First-principles data

InGaAlP3 in No. 25 was studied in DFT-PBEsol, where its density equals 3.851 g/cm³, its mean distance to the nearest neighbour equals 2.399 Å, its lattice constant a equals 3.948 Å, its lattice constant b equals 3.952 Å, its lattice constant c equals 16.83 Å and its mean distance from the P site to its 4 nearest neighbours equals 2.424 Å. Experimentally, unstrained Co3S4 (linnaeite, Fd-3m) has a density of 4.8 g/cm³. thiospinel tricobalt tetrasulfide (ε_[001] = +1.5%, uniaxial) was studied in DFT-PBEsol, where its density equals 5.266 g/cm³, its mean distance to the nearest neighbour equals 2.133 Å, its shortest distance from Co to its first shell of neighbours equals 2.096 Å, its longest distance from Co to its first shell of neighbours equals 2.235 Å and its mean transverse strain equals -0.499 %.